Calculated properties

r²SCAN gives ordered Mg0.5Zn0.5Hf2 (P4/mmm) a position of the reflectivity dip of 480 nm and a reflectivity at the dip wavelength of 50 %.
r²SCAN predicts that NaYCu2P2 (P-3m1) has a position of the reflectivity dip of 420 nm and a reflectivity at the dip wavelength of 31 %.
r2SCAN+rVV10 predicts that ZrTeS (P63mc) has a position of the reflectivity dip of 440 nm and a reflectivity at the dip wavelength of 26 %.
r²SCAN gives BaAg2Ga (P63/mmc) a position of the reflectivity dip of 420 nm and a reflectivity at the dip wavelength of 23 %.
r²SCAN predicts that SrHf3N4 (P63/mmc) has a position of the reflectivity dip of 450 nm and a reflectivity at the dip wavelength of 9 %.
r²SCAN predicts that L12 NbZn3 has a position of the reflectivity dip of 600 nm and a reflectivity at the dip wavelength of 36 %.
r²SCAN gives Ti8C4O3N (R-3m) a position of the reflectivity dip of 420 nm and a reflectivity at the dip wavelength of 27 %.
r2SCAN+rVV10 gives K3PtP2 (C2/c) a position of the reflectivity dip of 490 nm and a reflectivity at the dip wavelength of 21 %.
r²SCAN gives Ni2ZnGa2 (P-3m1) a position of the reflectivity dip of 570 nm and a reflectivity at the dip wavelength of 40 %.
r²SCAN gives BaMg4Zn9 (I4/mcm) a position of the reflectivity dip of 580 nm and a reflectivity at the dip wavelength of 67 %.
r²SCAN predicts that Y2Cu2Au (P4/mbm) has a position of the reflectivity dip of 430 nm and a reflectivity at the dip wavelength of 30 %.
r²SCAN predicts that Ti6FeGa2 (P-62m) has a position of the reflectivity dip of 440 nm and a reflectivity at the dip wavelength of 48 %.
r²SCAN gives La2MgIr3Al4 (P-4m2) a position of the reflectivity dip of 560 nm and a reflectivity at the dip wavelength of 48 %.
r²SCAN gives Sr2PdCuP2 (P-6m2) a position of the reflectivity dip of 720 nm and a reflectivity at the dip wavelength of 23 %.
r²SCAN gives V4Cr3Rh (P4/mmm) a position of the reflectivity dip of 570 nm and a reflectivity at the dip wavelength of 56 %.
r²SCAN gives La5Si2B8 (P4/mbm) a position of the reflectivity dip of 410 nm and a reflectivity at the dip wavelength of 34 %.